Simulation summary

compound & space group & system & theory & remark & result \\
\hline
CaGeO3 & P-1 & - & r2SCAN & - & electron DOS mass m$_{de}$ 0.45 m_e; CB effective density of states at 300 K 7.6e+18 cm^-3; splitting between the lowest and second-lowest conduction bands 1.46 eV; hole mass 8.9 m_e; hole DOS mass m$_{dh}$ 14 m_e; valence band effective density of states N$_v$ at 300 K 1.3e+21 cm^-3 \\
Ag1 Y1 Zn1 & P6$_3$/mmc, no. 194 & - & r2SCAN & metallic, and in good metals electrons carry most of the heat & K/G 3.39; longitudinal wave velocity 3.76 km s⁻¹; sound velocity v$_T$ (shear mode) 1.73 km s⁻¹; average acoustic velocity 1.95 km s⁻¹; characteristic Debye temperature Θ 210 K; minimal lattice thermal conductivity (k$_{min}$) 0.53 W m⁻¹ K⁻¹ \\
H1 K1 Se1 & P2$_1$/m, no. 11 & - & r²SCAN+rVV10 & - & m$_e$* (13° from [10$\bar{1}$]) 0.33 m_e; electron effective mass along b 0.34 m_e; m$_e$* (11° from [101]) 0.51 m_e \\
C$_{12}$H$_{15}$N$_5$O$_5$ & P$\bar{1}$, no. 2 & - & r²SCAN+rVV10 & - & calculated bandgap 1.95 eV \\
Mg2Rh3Sb2 & R3m & - & r2SCAN & - & calculated bandgap 0.00 eV \\
TaFeCoAl & F-43m & - & r2SCAN & - & Re ε$_r$ at 633 nm wavelength 15; ε″(633 nm) 16 \\
Ba1 Ir1 O6 Ru1 & P312, no. 149 & - & r2SCAN & - & maximum integrated spin magnetization within an atomic sphere 1.24 μ_B \\
Ir2 Ni1 Rh1 & C2/m, no. 12 & - & r2SCAN & - & volume 13.3 A^3/atom \\
Ca2RhIrGa & Imm2 & - & r2SCAN & - & volume 20.3 A^3/atom \\
Cs2 Te3 Th1 & C2/m, no. 12 & - & r²SCAN+rVV10 & - & effective hole mass 15° away from the [10$\bar{1}$] direction 1.3 m_e; m$_h$* (∥ b) 2.2 m_e; effective hole mass 10° away from the [101] direction 4.2 m_e \\
KLiMgS2 & I-4m2 & - & r2SCAN & - & volume 22.2 A^3/atom \\
Al1 Ba1 In3 & I4mm, no. 107 & - & r2SCAN & - & average Bader volume of Ba 29.2 Å³; average Bader volume of In 30.8 Å³; average Bader volume of Al 20.2 Å³ \\
BiSb & Imm2 & - & r²SCAN+rVV10 & - & interband ε$_2$ at 3 eV 9.1; interband ε$_2$ at 5 eV 3.3 \\
MnSnO4 & I41md & - & r²SCAN+U & - & bulk elastic modulus 218 GPa \\
CsK2VSe4 & I-42m & - & r²SCAN+rVV10 & - & ΔH$_f$ -1.18 eV/atom \\
Ge2 Pd2 Pt1 Rh1 & Pmc2$_1$, no. 26 & - & r2SCAN & - & average Bader charge of Rh -0.15 e; average Bader charge of Pd -0.18 e; average Bader charge of Pt -0.65 e; average Bader charge of Ge 0.58 e \\
Cu5 La4 Y1 & P4/mmm, no. 123 & - & r2SCAN & - & average Bader charge of La 1.19 e; average Bader charge of Y 1.52 e; average Bader charge of Cu -1.26 e \\
ordered Ba$_{0.75}$Sr$_{0.25}$Si$_2$O$_2$N$_2$ & P1, no. 1 & - & r2SCAN & - & elastic stiffness C24 13.5 GPa; elastic stiffness C25 -11.0 GPa; elastic stiffness C26 -0.1 GPa; elastic stiffness C34 4.0 GPa; elastic stiffness C35 -3.2 GPa; elastic stiffness C36 -1.5 GPa \\
As1 In1 Y2 & Cmcm, no. 63 & - & r²SCAN+rVV10 & - & DOS at E$_F$ 0.54 per eV per atom \\
As1 Sb1 Sc4 Se2 & P2/m, no. 10 & - & r2SCAN & - & elastic stiffness C11 146 GPa; elastic stiffness C12 41.8 GPa; elastic stiffness C13 54.4 GPa; elastic stiffness C22 147 GPa; elastic stiffness C23 55.7 GPa; elastic stiffness C33 135 GPa \\
F3 H1 Tl1 & C2/c, no. 15 & - & r²SCAN + spin-orbit coupling & - & valence-band spin splitting 0.00 meV; spin-splitting coefficient α$_{VB}$ 0.00 eV Å; conduction band spin-splitting energy 0.00 meV; conduction band spin splitting parameter α$_c$ 0.00 eV Å \\
Sr2Ag2SbP & P-6m2 & - & r²SCAN+rVV10 & - & Fermi-level DOS including spin-orbit effects 0.004 per eV per atom \\
Cl8 K1 Sb1 Sr2 & P2/m, no. 10 & recoil-free γ-ray resonance absorption by antimony-121 & r²SCAN+rVV10 & - & chemical isomer shift of antimony with respect to InSb -10.83 mm/s; electric quadrupole interaction parameter eQV_zz for antimony -2.65 mm/s; principal component of the electric field gradient at the antimony site 6.04 ×10²¹ V/m²; EFG asymmetry (Sb) 0.02 \\
LiBeN2H5F4 & Pna21 & - & r2SCAN & - & elastic stiffness C44 20.8 GPa; elastic stiffness C55 13.6 GPa; elastic stiffness C66 20.5 GPa \\
Al1 Ni1 Si2 Sr1 & I$\bar{4}$m2, no. 119 & - & r2SCAN & - & width of the hyperbolic region 0.00 eV; avg. Im ε$_{inter}$ for λ from 800 to 2500 nm 17 \\
Co3 Ni1 Sb12 & R$\bar{3}$, no. 148 & - & r2SCAN & - & magnetic moment per atom 0.05 Bohr magnetons per atom \\
HfTi5C5 & C2/m & - & r2SCAN & - & CIE 1976 lightness 73; CIELAB red-green coordinate a* 3; CIE b* 2; C* (CIELAB color) 4 \\
Eu2ScMoO6 & P21/c & - & r²SCAN+U & - & magnetic moment on the europium atom 6.35 μ_B; magnetic moment on the molybdenum atom 1.11 μ_B \\
Bi1 Mg1 O6 Pu1 & P$\bar{3}$1c, no. 163 & - & r2SCAN & - & volume 13.7 A^3/atom \\
Ca1 Co1 P1 & C2/m, no. 12 & - & r2SCAN & - & average Bader volume of Ca 14.2 Å³; average Bader volume of Co 16.0 Å³; average Bader volume of P 24.8 Å³ \\
Pd4 Pt4 Zn1 & I4/mmm, no. 139 & - & r2SCAN & - & per-atom electron population of the occupied Pd(4d) states 9.3; occupied Pd 4d band center relative to the Fermi level -2.78 eV; per-atom electron population of the occupied Pt(5d) states 9.0; occupied Pt 5d band center relative to the Fermi level -3.11 eV; per-atom electron population of the occupied Zn(3d) states 10; occupied Zn 3d band center relative to the Fermi level -7.12 eV \\
Bi1 I1 Ra2 & R$\bar{3}$m, no. 166 & - & r²SCAN + spin-orbit coupling & - & valence-band spin splitting 0.00 meV; spin-splitting coefficient α$_{VB}$ 0.00 eV Å; conduction band spin-splitting energy 0.00 meV; conduction band spin splitting parameter α$_c$ 0.00 eV Å \\